TiReS₃Se (space group No. 156); PBE+D3(BJ); magnetic moment: 0.06 μB/atom
TlGaPAs (space group No. 25), at the lattice parameters of InGaPAs; GGA-PBEsol; bulk modulus: 72 GPa
In₂B₃N₃As₂ (space group No. 160), 4.5 GPa; r2SCAN+rVV10; (V − V0)/V0: -4.703 %
La₃AlO₆ (space group No. 155); GGA-PBEsol; calculated energy band gap: 3.59 eV